Calculated properties

GGA-PBE gives BaSrHf₂O₆ [P4/mmm] an E_f of -3.30 eV per atom. SevenNet-0+D3(BJ) (machine-learned potential) gives AgYOS [Pmm2] an E_f of -1.67 eV per atom. GGA-PBEsol gives In2GaAlAs4 [R3m] an E_f of -0.25 eV per atom. SevenNet-l3i5 (machine-learned potential) gives Pb₂SnHfO₆ [P4/mmm] an E_f of -1.96 eV per atom. GGA-PBE gives WC-type NbN an E_f of -1.24 eV per atom. In experiments on NbN (phase not stated), the formation enthalpy is -59 kcal/mol (298 K). SevenNet-l3i5 (machine-learned potential) gives Y₂Sc₂GaN₅ [R3m] an E_f of -1.42 eV per atom. WC gives Cd3SiTe [Pmmm] (remark: doubtful: it includes the strain energy of another functional's geometry) an E_f of 0.16 eV per atom. r²SCAN gives HfRuP [P-62m] (remark: doubtful: it includes the strain energy of another functional's geometry) an E_f of -1.15 eV per atom.